orthorhombic MgSiO3 perovskite by r²SCAN => density 4.10 g/cm^3, energy relative to competing phases 201 meV atom⁻¹, cohesive energy (E_coh) 5.85 eV per atom; vs measured: density 4107 kg/m³ (perovskite, 290 K, high-pressure phase, value at zero pressure)
Ba2CrNbO6 (space group #166) by r²SCAN => density 6.21 g/cm^3, energy relative to competing phases 49 meV atom⁻¹, cohesive energy (E_coh) 6.11 eV per atom
CsRb(SH)2 (space group #87) by r²SCAN+rVV10 => density 3.31 g/cm^3, energy relative to competing phases 8 meV atom⁻¹, cohesive energy (E_coh) 3.01 eV per atom
CaAuIn2 (space group Cmcm) by r²SCAN => density 8.20 g/cm^3, energy relative to competing phases -20 meV atom⁻¹, cohesive energy (E_coh) 3.21 eV per atom, Fermi-level density of states 0.27 per eV per atom